Calculated properties

We ran r²SCAN+rVV10 on the (-131) KNa5(C2O4)3 surface (P-1) (remark: perhaps lowered by a distortion) and found that its surface energy is 0.4 J m-2.
When the (10-11) Zn15Hf16GeO48 surface (R3) is calculated with r²SCAN (remark: may be polar), the surface energy is 1.7 J m-2.
We ran r²SCAN on the (001) ZnTiGeO5 surface (Cc) and found that its surface energy is 1.2 J m-2.
When the (10-17) MgHfZr4N6 surface (R-3m) is calculated with r²SCAN, the surface energy is 1.9 J m-2.
We ran r²SCAN on the (110) surface of TaPd2 (Immm) and found that its surface energy is 2.0 J m-2.
We ran r²SCAN on the (210) surface of Ir2GaAl (Fm-3m) and found that its surface energy is 1.9 J m-2.
We ran r²SCAN on the (110) surface of TaW4GeB2 (I4/mcm) and found that its surface energy is 2.8 J m-2.
We ran r²SCAN on the (001) NiCu11Ge4 surface (P2_1/m) (NM calculation) and found that its surface energy is 1.1 J m-2.
When the (111) FeSiAsP surface (Pnma) (NM calculation) is calculated with r²SCAN, the surface energy is 1.4 J m-2.
When the (100) surface of RuOsTe4 (P21/c) is calculated with r²SCAN+rVV10, the surface energy is 1.2 J m-2.
When the (133) orthorhombic Cr2B surface is calculated with r²SCAN, the surface energy is 3.2 J m-2.
When the (110) Sr3Sn4Se surface (I4/mcm) is calculated with r²SCAN+rVV10, the surface energy is 0.7 J m-2.
We ran r²SCAN on the (001) Hf9N8Te8 surface (Pm) and found that its surface energy is 0.2 J m-2.
When the (100) Ni7PdSi8 surface (P-1) (NM calculation) is calculated with r²SCAN, the surface energy is 1.8 J m-2.
We ran r²SCAN on the (30-1) Sc2Nb2N5H surface (C2) and found that its surface energy is 1.2 J m-2.
When the (011) GdSb8(BF4)7F36 surface (Pm) is calculated with r²SCAN+rVV10 (remark: perhaps lowered by a distortion), the surface energy is 0.1 J m-2.